AM05 run on Rb2CdF2Cl2 [I4/mmm], at 6 GPa finished: volume per atom = 21 A^3/atom